Computed values

Fe in an interstitial position (Fe(i)) in sapphire (aluminum oxide) (charge -1, spin 1/2, about C1 symmetry, nucleus: Al with 4 O at 1.79 to 2.04 Å and 1 Fe at 2.16 Å, 2.16 Å from the atom with the most spin) was studied in PBEsol on HSE06 geometries (remark: this charge is never the stable one), where its quadrupole coupling constant CQ(²⁷Al) equals -14.3 MHz and its N↑ − N↓ in the atom's Voronoi cell equals -0.035 electrons.
Within DD-PBE0 on HSE06 geometries, the C–H complex (C(N)–H(i)) in wurtzite aluminum nitride (space group P6_3mc, hexagonal) (charge -1, spin 1/2, about Cs symmetry, nucleus: Al with 4 N at 1.85 to 1.90 Å, 4.06 Å from the atom with the most spin, mean of 2 alike) (remark: this charge is never the stable one) is found to have a quadrupole coupling constant CQ(²⁷Al) of -2.97 MHz and a N↑ − N↓ in the atom's Voronoi cell of 0.005 electrons.